First-principles data

We ran transition-state theory on r2SCAN-D4//PBE0-D3(BJ) on the gas-phase reaction In(iPr-amd) + H2O → In(OH) + HiPr-amd (iPr-amd: N,N'-diisopropylacetamidinato) (remark: not checked against measurements; the saddle lies below the separated products; the reactants first form a complex; the barrier from the reactants' complex may be much higher) and found that its log10(k′/s⁻¹), with k′ the pseudo-first-order rate constant at 100 Pa co-reactant and 200 °C is 4.8, its log10(k′/s⁻¹), with k′ the pseudo-first-order rate constant at 100 Pa co-reactant and 300 °C is 4.2 and its log10(k′/s⁻¹), with k′ the pseudo-first-order rate constant at 100 Pa co-reactant and 400 °C is 3.8.

We ran DFT-r2SCAN on Σ3 (111)[1-10] symmetric tilt grain boundary of CsCl-structured NiAl with F in interstitial sites (3.52 solute atoms/nm²) (remark: the solute changed the boundary's structure) and found that its shortest F–Al interatomic distance is 1.86 Å, its shortest F–Ni interatomic distance is 2.08 Å, its Q_Bader of solute F is -1.01 e and its normal expansion relative to the clean grain boundary is 0.27 Å.

When the splitting of surface-bound Al(CH3CH(CH2)CH3)2Cl into the adsorbates Al(CH3CH(CH2)CH3)2 and Cl on θ-CuAl2(001) terminated by aluminum is calculated with RPBE//rev-vdW-DF2, the barrier height from the adsorbed reactant to the transition state is 0.28 eV and the ETS relative to the gas-phase reactant is -0.01 eV.

We ran ωB97X-D3(BJ) on the gas-phase transition state leading from HfI4 + Si(OCH3)(OSiH3)3 to Hf(CH3O)I3 + SiI(OSiH3)3 (singlet path; second reactant: a molecular model of a methoxy group; surface modeled: silica) (remark: another of the model's groups binds in the highest saddle, which may lie too low) and found that its r_Si–I (forming bond) is 2.75 Å and its forming-bond Si-I Mayer BO is 0.56.

When an O atom (bonded to 3 Ga; 3.05 Å from the defect) at an O vacancy (charge 0; the missing O was bonded to 2 Ga and 1 Zn; nearest metals Ga at 1.5 Å, Ga at 1.7 Å, Zn at 2.2 Å, Ga at 3.2 Å and Ga at 3.3 Å) in amorphous Ga-Zn oxide (Ga:Zn = 2:1) is calculated with HSE06 on r2SCAN geometries (remark: such values missed their lab check; a learned potential made the glass), the ¹⁷O quadrupole coupling C_Q (eQV_zz/h) is 5.45 MHz.

We ran LC-ωPBE-D3(BJ)/SMD//B3LYP-D4 on the wet-etch step in which aqueous F⁻ breaks the Si-N bond of the SiCN cluster model Si(OH)3-NHSi(CH3)3 (3 additional explicit H₂O, etchant at 1 mol L⁻¹, associative reaction path) (remark: this method missed its lab check; in ωB97M-V/SMD it lies below a neighboring minimum, so is no barrier from that side) and found that its ΔG of TS1 for Si-F bond formation at 25 °C with respect to the separate reactants is 47.7 kJ mol⁻¹.

We ran rev-vdW-DF2 on CH3 adlayer on Si-terminated Mo5Si3(110) (lateral cell area: 1.01 nm²) (remark: not checked against measurements; a forced packing, past saturation) and found that its average adsorption energy per adsorbate at a coverage of 11.9 nm⁻² (negative if bound) is -1.60 eV.

When Ag diffusing by the vacancy mechanism in TiAlN2 (space group I4_1/amd) (ordered compound, not a random alloy, X_N–V_N pair (X = migrating atom)) is calculated with RPBE on r2SCAN geometries (remark: not checked against measurements), the solute–vacancy binding energy (positive = attractive) is 0.97 eV.

We ran DFT (LDA) on antipolar orthorhombic (Pbca) Hf0.5Zr0.5O2 with Ce on 3.12% of the cation sites (stress-free, one quasi-random Zr16Hf15CeO64 cell) (remark: not checked against measurements) and found that its ΔE vs. Pca2_1 is -14.2 meV per formula unit.

When an In atom (neighbours O at 2.09, 2.10 and 2.17 Å; H at 1.75 Å; nearest metal In at 3.42 Å; 1.75 Å from the defect) at interstitial H (charge -1; as H on metal; nearest metals In at 1.7 Å, In at 3.1 Å, In at 3.2 Å, Ga at 3.4 Å and Ga at 3.5 Å) in amorphous oxide with a metal composition of In:Ga:Zn = 2:2:1 is calculated with LAK ΔSCF on r2SCAN geometries (remark: not checked against measurements; a learned potential made the glass; usually not the lowest form at this charge; includes a lasting rearrangement of the glass; without the cell's charged background, about 0.2 eV higher per unit of positive charge), the In 3d core-level shift (CLS) from the mean In binding energy in the pristine film is -0.08 eV.

We ran rev-vdW-DF2 on bond cleavage in SiF4* forming SiF3* + F* on Si-terminated tetragonal MoSi2(112) after preadsorption of 14.5 F atoms nm⁻² (lateral cell area: 1.24 nm²) (remark: this method missed its lab check on clean surfaces' barriers; the layer has a lower arrangement that the search missed; the surface itself rearranges; counts from the reactant's rearranged layer; the top may be too high, as its layer is in a higher form than the reactant's; may include a further rebuilding of the surface; only an estimate, as no saddle converged) and found that its ETS relative to the gas-phase reactant is 3.03 eV and its TS energy shift, covered minus clean surface, gas-referenced is 2.41 eV.

We ran RPBE//rev-vdW-DF2 on SiI3OC(CH3)(CHC(CH3)(O))* on mixed Co/Si-terminated CoSi2(110) (remark: the same calculation in rev-vdW-DF2 missed its lab check; a lower, chelated state may have been missed) and found that its ΔE_ads (negative for stable adsorption) is 0.17 eV and its formation energy w.r.t. CH4(g), H2O(g), SiH4(g), HI(g) and H2(g) is 4.60 eV.

When an O atom (neighbours Ga at 1.85 Å (which has 3 O), Ga at 1.90 Å (5 O), Zn at 1.98 Å (5 O); 3.13 Å from the defect) at an O vacancy (charge +1; the missing O was bonded to 1 In, 1 Ga and 2 Zn; nearest metals Ga at 1.8 Å, Zn at 2.1 Å, Zn at 2.5 Å, In at 2.6 Å and Ga at 3.5 Å) in a-InGaZnO4 obtained at a quenching rate of 3 K ps⁻¹ is calculated with LAK on r2SCAN geometries (remark: not checked against measurements; a learned potential made the glass; it may ionize in a larger cell; this form is never the stable one in HSE06), the isotropic component of the ¹⁷O hyperfine tensor is -56.1 MHz, the ¹⁷O hyperfine coupling Axx (smallest-magnitude principal value) is -46.2 MHz, the intermediate-magnitude principal component of the oxygen-17 hyperfine interaction is -46.4 MHz and the largest-magnitude principal component of the oxygen-17 hyperfine interaction is -75.9 MHz.

We ran DFT-HSE06 on a Mn atom occupying a Sn lattice site in alpha-SnO (space group P4/nmm) and found that its nearest-neighbour Mn–O distance, charge state 0 is 2.09 Å and its off-center displacement of Mn (charge state 0) is 0.34 Å.

We ran PW6B95-D3(BJ) on a saddle from the learned potential OrbMol-v2 on the gas-phase protolysis TiBr4 + N2H4 → Ti(NH2NH)Br3 + HBr (remark: not checked against measurements; DFT didn't confirm this saddle) and found that its electronic energy of the transition structure in step 1 of the 2-step singlet mechanism referenced to the isolated reactants is -0.1 kJ mol⁻¹.

When trimethyl(pyrrolidino)silane adsorbed on bare θ-TaN(0001), ending in Ta (coverage 1.12 per nm², intact) is calculated with r2SCAN+rVV10 (remark: the surface is metastable, as it has a lower form; at best metastable, as a reacted form is lower in r2SCAN+rVV10), the total Bader charge summed over the adsorbate atoms, net of nuclear charge is -0.22 e and the work function change upon adsorption is -1.99 eV.